Crystal, Space group, Theory, Result
Ti2FeIr9, P4/mmm, r2SCAN, magnetisation 0.21 T; spin polarisation at Fermi level 23 %
SrZr(AsO4)2, P-3m1, r2SCAN, bulk modulus 74 GPa